Relaxed structures from a DFT study of the etch step (*N)(*O)2SiF + HF(g) + HF(g) → (*O)2SiF2 + *NH + HF(g) (HF breaking the Si-N back bond, with a second HF as the proton's relay) on amorphous Si2N2O with 1.7 NH2, 3.4 OH and 3.4 NH per nm²

They can include metastable forms, forms that only their symmetry keeps from distorting, and reference structures, such as a clean host or a free molecule. Many lattices were held, and may come from another functional. Learned potentials proposed many of the starting structures, and made any amorphous part.

A slab (3 F, 24 H, 37 N, 18 O and 35 Si atoms), relaxed in r2SCAN+rVV10 with the first 43 atoms held:
117
Lattice="10.922 0 0 0.0679 10.7905 0 0 0 27.5" pbc="T T F"
H 0.708 9.594 6
H 10.115 7.177 6.79
N 0.896 10.101 6.853
H 7.609 5.787 6.981
H 4.85 7.588 7.139
H 3.106 3.447 7.18
H 0.412 4.178 7.151
H 6.426 8.573 7.28
H 3.903 5.499 7.486
H 7.761 3.693 7.649
O 9.733 1.228 7.785
H 4.053 0.94 7.923
N 7.094 8.241 7.956
Si 10.594 10.637 7.956
N 2.712 3.195 8.079
Si 4.576 6.609 8.206
Si 7.427 6.565 8.23
Si 10.137 7.73 8.165
N 9.49 9.339 8.226
N 7.232 0.273 8.261
Si 1.631 9.395 8.302
H 3.095 9.39 8.338
N 7.762 3.069 8.437
Si 1.142 3.917 8.402
H 6.286 0.528 8.525
Si 8.35 1.501 8.583
N 0.922 7.84 8.628
Si 3.59 1.934 8.909
Si 7.85 9.495 8.861
N 6.018 6.035 9.082
N 8.939 6.819 9.06
N 0.775 10.541 9.269
N 3.588 7.161 9.469
O 0.424 2.97 9.571
N 1.164 5.246 9.554
Si 1.85 6.815 9.665
O 4.874 2.335 9.835
O 2.588 1.441 10.069
Si 8.107 3.356 10.133
N 8.503 1.684 10.305
N 9.365 4.446 10.44
Si 9.002 6.091 10.548
Si 0.161 4.258 10.594
Si 1.455 0.441 10.608
N 7.655 9.655 10.614
Si 6.16 5.465 10.727
N 6.686 3.827 10.954
Si 3.833 7.179 11.189
Si 7.77 0.533 11.253
Si 5.574 2.558 11.285
O 10.337 6.602 11.294
N 2.102 7.256 11.348
O 2.448 10.037 11.272
N 7.521 6.307 11.383
O 4.792 5.888 11.498
N 0.426 1.043 11.879
N 6.266 1.1 11.957
O 4.388 8.379 12.141
Si 1.801 8.781 12.066
N 0.13 9.107 12.065
O 4.612 3.35 12.311
N 0.416 4.018 12.325
Si 7.957 9.216 12.332
N 8.8 10.731 12.537
Si 10.417 7.643 12.55
Si 10.467 10.613 12.683
Si 0.818 2.41 12.871
Si 7.988 6.417 13.026
N 8.818 7.913 12.97
N 2.443 2.226 13.323
N 6.633 9.344 13.432
Si 5.923 0.185 13.45
Si 3.663 3.371 13.586
Si 10.734 5.079 13.701
N 0.358 6.746 13.705
N 2.304 8.684 13.718
Si 3.981 8.985 13.662
N 8.977 5.162 13.755
N 4.308 10.698 13.755
O 3.167 4.826 14.081
O 10.897 2.142 14.269
N 6.851 6.448 14.275
O 10.749 10.464 14.298
Si 3.231 1.127 14.422
O 6.592 1.062 14.668
Si 6.444 8.101 14.72
Si 1.361 7.69 14.778
N 4.334 2.454 14.911
O 6.762 3.758 14.932
N 4.77 8.216 14.946
Si 7.718 5.08 14.992
N 0.59 4.569 15.151
Si 0.315 0.869 15.251
Si 5.989 2.396 15.347
Si 2.219 5.029 15.418
H 4.24 7.485 15.414
N 2.014 0.696 15.532
H 0.332 3.65 15.485
H 10.748 9.084 15.574
N 2.339 6.677 15.778
O 0.491 8.469 15.917
O 7.351 8.505 16.01
H 2.238 0.069 16.299
H 3.441 3.388 16.273
H 7.748 7.766 16.487
O 10.414 0.954 16.621
O 2.836 4.088 16.632
N 8.293 5.325 16.566
H 9.269 5.56 16.689
H 2.194 6.912 16.756
F 6.115 2.276 16.921
H 7.959 4.752 17.328
H 10.911 0.937 17.461
H 2.156 3.699 17.86
F 1.16 1.029 18.709
F 1.662 3.445 18.677
H 1.381 1.962 18.758

A slab (2 F, 23 H, 37 N, 18 O and 35 Si atoms), relaxed in r2SCAN+rVV10 with the first 43 atoms held:
115
Lattice="10.922 0 0 0.0679 10.7905 0 0 0 27.5" pbc="T T F"
H 0.708 9.594 6
H 10.115 7.177 6.79
N 0.896 10.101 6.853
H 7.609 5.787 6.981
H 4.85 7.588 7.139
H 3.106 3.447 7.18
H 0.412 4.178 7.151
H 6.426 8.573 7.28
H 3.903 5.499 7.486
H 7.761 3.693 7.649
O 9.733 1.228 7.785
H 4.053 0.94 7.923
N 7.094 8.241 7.956
Si 10.594 10.637 7.956
N 2.712 3.195 8.079
Si 4.576 6.609 8.206
Si 7.427 6.565 8.23
Si 10.137 7.73 8.165
N 9.49 9.339 8.226
N 7.232 0.273 8.261
Si 1.631 9.395 8.302
H 3.095 9.39 8.338
N 7.762 3.069 8.437
Si 1.142 3.917 8.402
H 6.286 0.528 8.525
Si 8.35 1.501 8.583
N 0.922 7.84 8.628
Si 3.59 1.934 8.909
Si 7.85 9.495 8.861
N 6.018 6.035 9.082
N 8.939 6.819 9.06
N 0.775 10.541 9.269
N 3.588 7.161 9.469
O 0.424 2.97 9.571
N 1.164 5.246 9.554
Si 1.85 6.815 9.665
O 4.874 2.335 9.835
O 2.588 1.441 10.069
Si 8.107 3.356 10.133
N 8.503 1.684 10.305
N 9.365 4.446 10.44
Si 9.002 6.091 10.548
Si 0.161 4.258 10.594
Si 1.461 0.435 10.606
N 7.657 9.652 10.609
Si 6.159 5.46 10.726
N 6.684 3.823 10.952
Si 7.771 0.53 11.248
Si 3.832 7.165 11.187
Si 5.576 2.553 11.293
O 10.338 6.603 11.291
N 2.1 7.248 11.349
O 2.454 10.025 11.26
N 7.519 6.306 11.379
O 4.783 5.866 11.492
N 0.447 1.04 11.889
N 6.265 1.089 11.946
O 4.391 8.359 12.139
Si 1.803 8.776 12.062
N 0.135 9.108 12.072
N 0.425 4.021 12.326
Si 7.957 9.213 12.325
O 4.65 3.319 12.372
Si 10.417 7.643 12.548
N 8.803 10.728 12.529
Si 10.469 10.615 12.683
Si 0.85 2.418 12.865
Si 7.985 6.418 13.022
N 8.819 7.913 12.963
N 2.471 2.234 13.348
Si 5.913 0.178 13.435
N 6.624 9.336 13.411
Si 3.712 3.359 13.654
Si 10.724 5.079 13.704
N 0.354 6.744 13.704
N 2.305 8.678 13.713
Si 3.983 8.973 13.652
N 4.297 10.686 13.726
N 8.965 5.161 13.758
O 3.211 4.79 14.2
O 10.918 2.154 14.256
N 6.842 6.466 14.261
O 10.726 10.474 14.308
Si 3.23 1.092 14.426
O 6.6 0.995 14.652
Si 6.443 8.112 14.709
Si 1.36 7.685 14.771
N 4.393 2.384 14.966
O 6.666 3.834 14.975
Si 7.691 5.103 15
N 4.769 8.227 14.951
Si 0.314 0.884 15.241
N 0.572 4.571 15.162
H 4.249 7.48 15.407
N 2.004 0.66 15.53
H 0.31 3.641 15.462
Si 2.198 5.021 15.485
H 10.752 9.092 15.54
Si 6.485 2.314 15.578
H 4.019 2.778 15.837
N 2.326 6.685 15.783
O 0.491 8.482 15.901
O 7.356 8.505 16
F 8.029 2.197 16.185
H 2.267 10.727 16.216
H 7.742 7.747 16.461
H 9.55 1.274 16.617
N 8.287 5.419 16.563
H 9.277 5.619 16.634
O 10.494 1.039 16.658
O 2.774 4.126 16.731
H 2.19 6.943 16.756
F 5.811 2.237 17.029
H 2.153 3.717 17.339
H 7.999 4.819 17.323

A slab (2 F, 23 H, 37 N, 18 O and 35 Si atoms), relaxed in r2SCAN+rVV10 with the first 43 atoms held:
115
Lattice="10.922 0 0 0.0679 10.7905 0 0 0 27.5" pbc="T T F"
H 0.708 9.594 6
H 10.115 7.177 6.79
N 0.896 10.101 6.853
H 7.609 5.787 6.981
H 4.85 7.588 7.139
H 3.106 3.447 7.18
H 0.412 4.178 7.151
H 6.426 8.573 7.28
H 3.903 5.499 7.486
H 7.761 3.693 7.649
O 9.733 1.228 7.785
H 4.053 0.94 7.923
N 7.094 8.241 7.956
Si 10.594 10.637 7.956
N 2.712 3.195 8.079
Si 4.576 6.609 8.206
Si 7.427 6.565 8.23
Si 10.137 7.73 8.165
N 9.49 9.339 8.226
N 7.232 0.273 8.261
Si 1.631 9.395 8.302
H 3.095 9.39 8.338
N 7.762 3.069 8.437
Si 1.142 3.917 8.402
H 6.286 0.528 8.525
Si 8.35 1.501 8.583
N 0.922 7.84 8.628
Si 3.59 1.934 8.909
Si 7.85 9.495 8.861
N 6.018 6.035 9.082
N 8.939 6.819 9.06
N 0.775 10.541 9.269
N 3.588 7.161 9.469
O 0.424 2.97 9.571
N 1.164 5.246 9.554
Si 1.85 6.815 9.665
O 4.874 2.335 9.835
O 2.588 1.441 10.069
Si 8.107 3.356 10.133
N 8.503 1.684 10.305
N 9.365 4.446 10.44
Si 9.002 6.091 10.548
Si 0.161 4.258 10.594
Si 1.461 0.436 10.607
N 7.656 9.652 10.609
Si 6.16 5.46 10.726
N 6.684 3.824 10.952
Si 7.77 0.53 11.248
Si 3.832 7.164 11.187
Si 5.576 2.553 11.293
O 10.338 6.604 11.291
N 2.1 7.248 11.349
O 2.454 10.025 11.26
N 7.519 6.306 11.379
O 4.783 5.866 11.493
N 0.447 1.04 11.889
N 6.265 1.09 11.946
O 4.391 8.359 12.139
Si 1.804 8.776 12.062
N 0.135 9.108 12.072
N 0.425 4.021 12.325
Si 7.956 9.213 12.324
O 4.651 3.319 12.373
Si 10.417 7.643 12.548
N 8.803 10.728 12.528
Si 10.468 10.615 12.683
Si 0.851 2.417 12.865
Si 7.985 6.418 13.022
N 8.819 7.913 12.963
N 2.471 2.234 13.348
Si 5.913 0.178 13.435
N 6.625 9.335 13.411
Si 3.712 3.359 13.655
Si 10.725 5.079 13.704
N 0.354 6.744 13.704
N 2.306 8.679 13.713
Si 3.984 8.973 13.652
N 4.298 10.686 13.726
N 8.965 5.16 13.758
O 3.213 4.791 14.201
O 10.92 2.154 14.257
N 6.844 6.466 14.262
O 10.723 10.475 14.309
Si 3.23 1.091 14.426
O 6.602 0.994 14.652
Si 6.444 8.112 14.709
Si 1.36 7.686 14.77
N 4.392 2.383 14.966
O 6.666 3.834 14.976
Si 7.692 5.103 15
N 4.769 8.226 14.951
Si 0.314 0.884 15.242
N 0.573 4.571 15.162
H 4.249 7.479 15.406
N 2.003 0.656 15.527
H 0.314 3.641 15.463
Si 2.199 5.022 15.485
H 10.752 9.093 15.537
Si 6.49 2.313 15.579
H 4.019 2.776 15.838
N 2.326 6.686 15.784
O 0.49 8.484 15.9
O 7.356 8.507 16.001
F 8.034 2.198 16.182
H 2.266 10.72 16.209
H 7.741 7.749 16.463
H 9.552 1.274 16.618
N 8.288 5.418 16.563
H 9.278 5.624 16.633
O 10.496 1.038 16.659
O 2.778 4.126 16.728
H 2.19 6.947 16.756
F 5.815 2.233 17.028
H 8.005 4.814 17.323
H 2.163 3.761 17.37

A slab (3 F, 24 H, 37 N, 18 O and 35 Si atoms), relaxed in r2SCAN+rVV10 with the first 43 atoms held:
117
Lattice="10.922 0 0 0.0679 10.7905 0 0 0 27.5" pbc="T T F"
H 0.708 9.594 6
H 10.115 7.177 6.79
N 0.896 10.101 6.853
H 7.609 5.787 6.981
H 4.85 7.588 7.139
H 3.106 3.447 7.18
H 0.412 4.178 7.151
H 6.426 8.573 7.28
H 3.903 5.499 7.486
H 7.761 3.693 7.649
O 9.733 1.228 7.785
H 4.053 0.94 7.923
N 7.094 8.241 7.956
Si 10.594 10.637 7.956
N 2.712 3.195 8.079
Si 4.576 6.609 8.206
Si 7.427 6.565 8.23
Si 10.137 7.73 8.165
N 9.49 9.339 8.226
N 7.232 0.273 8.261
Si 1.631 9.395 8.302
H 3.095 9.39 8.338
N 7.762 3.069 8.437
Si 1.142 3.917 8.402
H 6.286 0.528 8.525
Si 8.35 1.501 8.583
N 0.922 7.84 8.628
Si 3.59 1.934 8.909
Si 7.85 9.495 8.861
N 6.018 6.035 9.082
N 8.939 6.819 9.06
N 0.775 10.541 9.269
N 3.588 7.161 9.469
O 0.424 2.97 9.571
N 1.164 5.246 9.554
Si 1.85 6.815 9.665
O 4.874 2.335 9.835
O 2.588 1.441 10.069
Si 8.107 3.356 10.133
N 8.503 1.684 10.305
N 9.365 4.446 10.44
Si 9.002 6.091 10.548
Si 0.161 4.258 10.594
Si 1.456 0.441 10.607
N 7.654 9.655 10.613
Si 6.161 5.465 10.727
N 6.686 3.827 10.954
Si 3.834 7.179 11.189
Si 7.77 0.533 11.252
Si 5.574 2.558 11.286
O 10.337 6.601 11.294
N 2.103 7.255 11.348
O 2.449 10.036 11.271
N 7.521 6.307 11.383
O 4.792 5.887 11.498
N 0.427 1.043 11.879
N 6.265 1.099 11.955
O 4.389 8.379 12.141
Si 1.801 8.781 12.065
N 0.131 9.106 12.061
O 4.613 3.347 12.315
N 0.416 4.018 12.326
Si 7.958 9.216 12.331
Si 10.418 7.643 12.549
N 8.801 10.731 12.535
Si 10.468 10.612 12.68
Si 0.819 2.41 12.872
Si 7.989 6.418 13.026
N 8.819 7.913 12.969
N 2.443 2.227 13.328
Si 5.924 0.185 13.449
N 6.634 9.344 13.431
Si 3.665 3.37 13.59
Si 10.734 5.079 13.701
N 0.358 6.746 13.704
N 2.304 8.684 13.718
Si 3.981 8.984 13.661
N 8.977 5.162 13.755
N 4.308 10.698 13.755
O 3.171 4.826 14.086
O 10.897 2.14 14.27
N 6.853 6.449 14.277
O 10.75 10.46 14.294
Si 3.231 1.125 14.424
O 6.594 1.062 14.666
Si 6.445 8.103 14.72
Si 1.361 7.69 14.777
N 4.334 2.452 14.915
O 6.761 3.758 14.929
N 4.771 8.216 14.945
Si 7.718 5.079 14.992
Si 0.312 0.864 15.249
N 0.591 4.569 15.151
Si 5.992 2.395 15.347
Si 2.22 5.03 15.419
H 4.242 7.483 15.412
N 2.012 0.689 15.531
H 0.332 3.652 15.487
H 10.745 9.08 15.575
N 2.339 6.679 15.778
O 0.491 8.469 15.916
O 7.352 8.515 16.006
H 2.233 0.036 16.277
H 3.434 3.389 16.286
H 7.737 7.781 16.501
O 10.405 0.94 16.615
O 2.83 4.091 16.638
N 8.289 5.318 16.569
H 9.263 5.563 16.693
H 2.196 6.916 16.755
F 6.127 2.273 16.919
H 7.968 4.726 17.322
H 10.888 0.932 17.462
H 2.086 3.709 17.837
F 1.539 3.477 18.626
F 1.071 1.053 18.751
H 1.282 1.988 18.765

A slab (3 F, 24 H, 37 N, 18 O and 35 Si atoms), relaxed in r2SCAN+rVV10 with the first 43 atoms held:
117
Lattice="10.922 0 0 0.0679 10.7905 0 0 0 27.5" pbc="T T F"
H 0.708 9.594 6
H 10.115 7.177 6.79
N 0.896 10.101 6.853
H 7.609 5.787 6.981
H 4.85 7.588 7.139
H 3.106 3.447 7.18
H 0.412 4.178 7.151
H 6.426 8.573 7.28
H 3.903 5.499 7.486
H 7.761 3.693 7.649
O 9.733 1.228 7.785
H 4.053 0.94 7.923
N 7.094 8.241 7.956
Si 10.594 10.637 7.956
N 2.712 3.195 8.079
Si 4.576 6.609 8.206
Si 7.427 6.565 8.23
Si 10.137 7.73 8.165
N 9.49 9.339 8.226
N 7.232 0.273 8.261
Si 1.631 9.395 8.302
H 3.095 9.39 8.338
N 7.762 3.069 8.437
Si 1.142 3.917 8.402
H 6.286 0.528 8.525
Si 8.35 1.501 8.583
N 0.922 7.84 8.628
Si 3.59 1.934 8.909
Si 7.85 9.495 8.861
N 6.018 6.035 9.082
N 8.939 6.819 9.06
N 0.775 10.541 9.269
N 3.588 7.161 9.469
O 0.424 2.97 9.571
N 1.164 5.246 9.554
Si 1.85 6.815 9.665
O 4.874 2.335 9.835
O 2.588 1.441 10.069
Si 8.107 3.356 10.133
N 8.503 1.684 10.305
N 9.365 4.446 10.44
Si 9.002 6.091 10.548
Si 0.161 4.258 10.594
Si 1.457 0.438 10.609
N 7.656 9.656 10.614
Si 6.16 5.465 10.727
N 6.687 3.828 10.953
Si 3.833 7.18 11.189
Si 7.771 0.533 11.253
Si 5.575 2.559 11.285
O 10.336 6.604 11.293
N 2.102 7.255 11.348
O 2.448 10.034 11.274
N 7.52 6.309 11.381
O 4.792 5.889 11.497
N 0.428 1.038 11.883
N 6.267 1.101 11.957
O 4.387 8.379 12.144
Si 1.803 8.779 12.071
N 0.132 9.107 12.076
O 4.618 3.356 12.313
N 0.417 4.017 12.323
Si 7.958 9.215 12.332
N 8.8 10.731 12.538
Si 10.418 7.642 12.553
Si 10.466 10.612 12.691
Si 0.825 2.409 12.865
Si 7.986 6.417 13.024
N 8.818 7.912 12.97
N 2.451 2.224 13.311
Si 5.924 0.183 13.449
N 6.634 9.343 13.431
Si 3.666 3.372 13.584
Si 10.729 5.078 13.695
N 8.974 5.159 13.747
N 0.36 6.74 13.702
N 2.305 8.678 13.724
Si 3.981 8.983 13.666
N 4.309 10.697 13.752
O 3.16 4.82 14.092
O 10.905 2.14 14.263
N 6.851 6.446 14.276
O 10.735 10.465 14.314
Si 3.235 1.127 14.419
O 6.593 1.06 14.668
Si 6.446 8.101 14.721
Si 1.362 7.679 14.782
N 4.337 2.455 14.91
O 6.766 3.755 14.931
N 4.774 8.214 14.947
Si 7.72 5.078 14.988
Si 0.328 0.868 15.246
N 0.571 4.566 15.152
Si 5.992 2.393 15.347
Si 2.202 5.014 15.423
H 4.245 7.488 15.424
N 2.018 0.702 15.524
H 0.321 3.634 15.452
H 10.748 9.073 15.578
N 2.334 6.66 15.786
O 0.481 8.447 15.916
O 7.359 8.509 16.004
H 3.449 3.388 16.247
H 2.264 0.176 16.362
H 7.756 7.775 16.488
O 10.43 0.935 16.63
O 2.785 4.026 16.624
N 8.3 5.321 16.561
H 9.277 5.558 16.679
H 2.191 6.906 16.761
F 6.119 2.277 16.921
H 7.968 4.75 17.325
H 10.86 1.371 17.374
H 1.951 3.253 17.532
F 1.397 2.673 18.123
F 2.615 0.428 18.367
H 2.211 1.28 18.392

A slab (3 F, 24 H, 37 N, 18 O and 35 Si atoms), relaxed in r2SCAN+rVV10 with the first 43 atoms held:
117
Lattice="10.922 0 0 0.0679 10.7905 0 0 0 27.5" pbc="T T F"
H 0.708 9.594 6
H 10.115 7.177 6.79
N 0.896 10.101 6.853
H 7.609 5.787 6.981
H 4.85 7.588 7.139
H 3.106 3.447 7.18
H 0.412 4.178 7.151
H 6.426 8.573 7.28
H 3.903 5.499 7.486
H 7.761 3.693 7.649
O 9.733 1.228 7.785
H 4.053 0.94 7.923
N 7.094 8.241 7.956
Si 10.594 10.637 7.956
N 2.712 3.195 8.079
Si 4.576 6.609 8.206
Si 7.427 6.565 8.23
Si 10.137 7.73 8.165
N 9.49 9.339 8.226
N 7.232 0.273 8.261
Si 1.631 9.395 8.302
H 3.095 9.39 8.338
N 7.762 3.069 8.437
Si 1.142 3.917 8.402
H 6.286 0.528 8.525
Si 8.35 1.501 8.583
N 0.922 7.84 8.628
Si 3.59 1.934 8.909
Si 7.85 9.495 8.861
N 6.018 6.035 9.082
N 8.939 6.819 9.06
N 0.775 10.541 9.269
N 3.588 7.161 9.469
O 0.424 2.97 9.571
N 1.164 5.246 9.554
Si 1.85 6.815 9.665
O 4.874 2.335 9.835
O 2.588 1.441 10.069
Si 8.107 3.356 10.133
N 8.503 1.684 10.305
N 9.365 4.446 10.44
Si 9.002 6.091 10.548
Si 0.161 4.258 10.594
Si 1.457 0.442 10.603
N 7.655 9.657 10.612
Si 6.166 5.466 10.733
N 6.686 3.827 10.957
Si 3.833 7.169 11.183
Si 7.765 0.536 11.254
Si 5.561 2.568 11.294
O 10.341 6.604 11.285
N 2.103 7.254 11.347
O 2.453 10.038 11.26
N 7.528 6.305 11.4
O 4.794 5.884 11.499
N 0.429 1.045 11.878
N 6.266 1.108 11.967
O 4.394 8.373 12.117
Si 1.806 8.785 12.055
N 0.134 9.108 12.052
O 4.582 3.361 12.302
N 0.428 4.025 12.32
Si 7.96 9.205 12.323
Si 10.431 7.639 12.542
N 8.797 10.728 12.536
Si 10.465 10.611 12.659
Si 0.825 2.423 12.863
Si 8.02 6.414 13.045
N 8.837 7.917 12.971
N 2.44 2.224 13.329
Si 5.927 0.166 13.445
N 6.632 9.322 13.416
Si 3.668 3.373 13.613
Si 3.988 8.962 13.635
Si 10.764 5.072 13.722
N 0.373 6.747 13.697
N 2.305 8.699 13.706
N 4.308 10.669 13.715
N 9.004 5.157 13.773
O 3.19 4.812 14.148
O 10.884 2.153 14.253
N 6.902 6.455 14.314
O 10.742 10.461 14.288
Si 3.262 1.109 14.372
O 6.611 0.999 14.694
Si 6.43 8.083 14.72
O 6.771 3.705 14.79
Si 1.382 7.678 14.767
N 4.359 2.392 14.861
N 4.759 8.18 14.915
Si 7.718 5.028 14.986
N 0.658 4.548 15.137
Si 0.301 0.883 15.204
Si 5.998 2.374 15.304
H 4.211 7.466 15.394
N 2.018 0.632 15.526
Si 2.268 5.029 15.515
H 10.738 9.047 15.542
H 0.205 3.881 15.744
N 2.371 6.709 15.768
O 0.532 8.504 15.897
H 2.199 10.461 15.862
O 7.293 8.472 16.054
H 6.957 9.244 16.524
N 8.26 5.026 16.579
H 9.586 1.042 16.723
O 10.545 0.989 16.663
H 2.256 6.961 16.745
H 2.443 1.308 16.782
F 6.223 2.344 16.877
O 2.827 4.349 16.859
H 8.756 5.825 16.949
H 2.915 3.403 17.05
F 4.705 10.765 16.965
H 7.729 4.55 17.293
H 4.179 0.663 17.423
F 2.895 1.711 17.61

A slab (3 F, 24 H, 37 N, 18 O and 35 Si atoms), relaxed in r2SCAN+rVV10 with the first 43 atoms held:
117
Lattice="10.922 0 0 0.0679 10.7905 0 0 0 27.5" pbc="T T F"
H 0.708 9.594 6
H 10.115 7.177 6.79
N 0.896 10.101 6.853
H 7.609 5.787 6.981
H 4.85 7.588 7.139
H 3.106 3.447 7.18
H 0.412 4.178 7.151
H 6.426 8.573 7.28
H 3.903 5.499 7.486
H 7.761 3.693 7.649
O 9.733 1.228 7.785
H 4.053 0.94 7.923
N 7.094 8.241 7.956
Si 10.594 10.637 7.956
N 2.712 3.195 8.079
Si 4.576 6.609 8.206
Si 7.427 6.565 8.23
Si 10.137 7.73 8.165
N 9.49 9.339 8.226
N 7.232 0.273 8.261
Si 1.631 9.395 8.302
H 3.095 9.39 8.338
N 7.762 3.069 8.437
Si 1.142 3.917 8.402
H 6.286 0.528 8.525
Si 8.35 1.501 8.583
N 0.922 7.84 8.628
Si 3.59 1.934 8.909
Si 7.85 9.495 8.861
N 6.018 6.035 9.082
N 8.939 6.819 9.06
N 0.775 10.541 9.269
N 3.588 7.161 9.469
O 0.424 2.97 9.571
N 1.164 5.246 9.554
Si 1.85 6.815 9.665
O 4.874 2.335 9.835
O 2.588 1.441 10.069
Si 8.107 3.356 10.133
N 8.503 1.684 10.305
N 9.365 4.446 10.44
Si 9.002 6.091 10.548
Si 0.161 4.258 10.594
Si 1.458 0.44 10.606
N 7.651 9.657 10.614
Si 6.161 5.466 10.728
N 6.685 3.827 10.957
Si 3.834 7.18 11.188
Si 7.764 0.537 11.254
Si 5.56 2.569 11.294
O 10.338 6.604 11.288
N 2.103 7.257 11.347
O 2.452 10.036 11.269
N 7.523 6.307 11.385
O 4.795 5.893 11.499
N 0.429 1.041 11.879
N 6.262 1.108 11.967
O 4.391 8.379 12.141
Si 1.805 8.782 12.066
N 0.133 9.106 12.066
O 4.596 3.374 12.311
N 0.426 4.018 12.321
Si 7.961 9.211 12.327
Si 10.426 7.637 12.549
N 8.798 10.731 12.535
Si 10.466 10.613 12.672
Si 0.831 2.413 12.865
Si 8 6.411 13.026
N 8.825 7.91 12.97
N 2.451 2.222 13.318
N 6.64 9.336 13.43
Si 5.926 0.176 13.451
Si 3.664 3.377 13.611
Si 10.76 5.072 13.706
N 0.372 6.737 13.694
N 2.305 8.686 13.716
Si 3.982 8.975 13.664
N 8.994 5.157 13.757
N 4.315 10.684 13.764
O 3.167 4.81 14.149
O 10.892 2.145 14.255
N 6.863 6.438 14.279
O 10.734 10.467 14.298
Si 3.244 1.127 14.416
O 6.632 1.036 14.678
Si 6.447 8.091 14.714
Si 1.371 7.677 14.774
N 4.374 2.416 14.867
N 4.776 8.202 14.944
O 6.804 3.744 14.968
Si 7.745 5.083 14.994
Si 0.331 0.875 15.227
N 0.604 4.565 15.16
Si 5.999 2.385 15.302
H 4.241 7.469 15.409
N 2.012 0.712 15.522
Si 2.234 5.019 15.511
H 10.77 9.097 15.483
H 0.3 3.686 15.552
N 2.348 6.694 15.781
O 0.465 8.465 15.881
O 7.359 8.496 16.007
H 2.239 0.189 16.362
H 7.788 7.748 16.443
N 8.34 5.357 16.559
H 9.576 0.701 16.682
O 10.504 0.956 16.657
H 9.327 5.555 16.662
O 2.795 4.287 16.832
H 2.212 6.943 16.757
F 6.186 2.219 16.905
H 2.678 3.351 17.05
H 7.982 4.854 17.358
F 2.767 1.863 18.155
H 5.521 2.279 18.356
H 3.551 2.025 18.662
F 5.039 2.306 19.168
